Calculated properties

PBEsol gives LuNiGa₄ [Cmcm] a density ρ of 8.82 g/cc and a N(EF) of 0.29 per eV per atom.
r2SCAN predicts that Sc₂NCl [R-3m] has a density ρ of 3.86 g/cc, a formation energy with respect to competing phases of 120 meV/atom, an atomization energy per atom of 5.38 eV/atom and a N(EF) of 0.37 per eV per atom.
r2SCAN gives Th₃Zr₃PdSb₂ [P-62m] a density ρ of 9.31 g/cc, a formation energy with respect to competing phases of 240 meV/atom, an atomization energy per atom of 5.36 eV/atom and a N(EF) of 0.72 per eV per atom.
r2SCAN predicts that YCu₅Al₇ [Imm2] has a density ρ of 5.21 g/cc, a formation energy with respect to competing phases of -12 meV/atom, an atomization energy per atom of 4.13 eV/atom and a N(EF) of 0.23 per eV per atom.
r²SCAN+rVV10 gives MoAl4 [Cm] a density ρ of 4.30 g/cc, a formation energy with respect to competing phases of 47 meV/atom, an atomization energy per atom of 4.44 eV/atom and a N(EF) of 0.37 per eV per atom. In experiments on it, the density is 4.287 g/cm³ (X-ray).
r2SCAN predicts that Li₂Zn₂O₃ [C2/m] has a density ρ of 3.87 g/cc, a formation energy with respect to competing phases of 96 meV/atom and an atomization energy per atom of 3.79 eV/atom.
r2SCAN gives HoAl₃SiC₄ [P3m1] a density ρ of 4.98 g/cc and a formation energy with respect to competing phases of 81 meV/atom.
r2SCAN predicts that ThRh₃C [Pm-3m] has a density ρ of 12.02 g/cc, a formation energy with respect to competing phases of 226 meV/atom, an atomization energy per atom of 6.42 eV/atom and a N(EF) of 1.08 per eV per atom.
r2SCAN predicts that Zn₂SeS₃ [P2₁] has a density ρ of 4.60 g/cc, a formation energy with respect to competing phases of 177 meV/atom and an atomization energy per atom of 2.87 eV/atom.
r2SCAN predicts that NaLi₂CdTl₂ [P4/mmm] has a density ρ of 7.09 g/cc, a formation energy with respect to competing phases of 20 meV/atom, an atomization energy per atom of 1.79 eV/atom and a N(EF) of 0.36 per eV per atom.
rev-vdW-DF2 gives CaZnAsI [P-3m1] a density ρ of 4.68 g/cc and a formation energy with respect to competing phases of 14 meV/atom.
r²SCAN+rVV10 predicts that Nb2O5 [C2] has a density ρ of 5.73 g/cc, a formation energy with respect to competing phases of 344 meV/atom and an atomization energy per atom of 6.56 eV/atom. As measured, Nb2O5 (phase not stated) has a density of 4.47 g/cm³ (theoretical (fully dense)) and a cohesive energy of 6.79 eV per atom.